Simulation summary

DD-RSH-CAM predicts that the point defect P_Ge in ordered GeSe0.75S0.25 (P-1, No. 2) (an ordered alloy, on the 2i site with 1 S + 2 Se neighbours at a mean 2.53 Å) (remark: this method missed its lab check) has a max. stable charge state q of 1 e and a minimum stable charge state of -1 e.

r²SCAN+rVV10 with HSE06 band edges gives the point defect W_i in rhombohedral Bi2Te3 (R-3m, No. 166) (remark: a lower state may be missing; a further charge may be stable; this method missed its lab check) a max. stable charge state q of 3 e and a minimum stable charge state of 0.00 e.